First-principles data

According to PBEsol, ScCuF6 [R-3m] has a ΔH_f of -2.26 eV atom⁻¹. At the r2SCAN level, monoclinic AgBa4P [P2/m] shows a density of 3.723 g/cm3, an average nearest-neighbor distance of 3.198 Å, a cell parameter a of 7.915 Å, a b-axis length of 4.693 Å, a lattice constant c of 8.264 Å and a conventional unit cell angle β of 90.52 deg. At the HSE06 level, orthorhombic In6PAs5 [C222] (+3% (100) biaxial strain) shows a theoretical band gap of 0.16 eV. According to vdW-DF-cx, orthorhombic NaHCl2 [Pnnm] (+3% uniaxial deformation along [010]) has a mean atomic volume of 21.1 A^3/atom. At the r2SCAN level, Ti3MoAl2 [Cmmm] (+1.5% biaxial strain in the (100) plane) shows a mean atomic volume of 16.3 A^3/atom. According to rev-vdW-DF2, orthorhombic RhNb2 [Fmmm] has a transverse acoustic velocity v_T in polycrystalline form of 2.436 km/s and a θ_D^el of 320.1 K. According to PET-OMat-S (machine-learned potential), cubic Pt3Rh [Pm-3m] has a lowest optical-branch frequency at the BZ center (negative for an imaginary mode) of 117.5 cm-1. At the MS1 level, tetragonal RbSiTe2 [I4/mcm] (remark: doubtful: it includes the strain energy of another functional's geometry) shows a ΔH_f of -0.34 eV atom⁻¹. At the HSEsol level, monoclinic GaFe5 [C2/m] (ferromagnetic) shows a theoretical band gap of 0.00 eV. At the LDA level, tetragonal PbFe7 [I4/mmm] shows a magnetic moment of 2.02 μB/atom. At the r2SCAN+D3(BJ) level, monoclinic ordered Hf0.5Ti0.5Se2 [C2] shows a ΔE relative to the C2/m configuration of 0.014 meV atom⁻¹. At the HSE06 level, trigonal Ga3Ca3Si2SbO14 [P321] (-1.5% (0001) biaxial strain) shows a strain along the (0001) plane normal of 1.039 %. According to LDA, monoclinic C4Te6 [P21/c] has a reciprocal of the direction-averaged inverse hole effective mass of 0.685 m0. At the r2SCAN level, rhombohedral WLuN3 [R3c] shows a C33 of 206.1 GPa, a C44 of 26.93 GPa, a ν_VRH of 0.397, a longitudinal sound velocity v_l (polycrystalline) of 4.648 km/s, a transverse acoustic velocity v_T in polycrystalline form of 1.923 km/s and a θ_D^el of 281.9 K. At the rMS-RPBEl level, ScGaAl2N4 [P1] (remark: doubtful: it includes the strain energy of another functional's geometry) shows a configurational energy relative to the ordered Pm structure containing 46% unlike pairs of -1.691 meV atom⁻¹. At the PBEsol level, tetragonal GaAlIn2Ni12 [I4/mmm] (-1.6% (001) biaxial strain) shows a mean atomic volume of 11.6 A^3/atom.